1. HfNZr4(100) surface in C2/c, no. 15: BEEF-vdW, on RPBE's structures CO adsorption energy (BEEF-vdW) -4.00 eV
2. As3Rh3Sr2(001) surface in Immm, no. 71: BEEF-vdW, on RPBE's structures CO adsorption energy (BEEF-vdW) -0.77 eV
3. tetragonal Mo5Si3 in I4/mcm, (001) surface: BEEF-vdW, on RPBE's structures CO adsorption energy (BEEF-vdW) -1.82 eV